crystal & system & functional & remark & electron affinity (EA) [eV] \\
\hline
ZnAl2S4 (zinc thioaluminate) & sheet & HSE06@PBE & - & 3.17 \\
BiInSeTe2 & sheet & r²SCAN+D3(BJ) & doubtful & 4.38 \\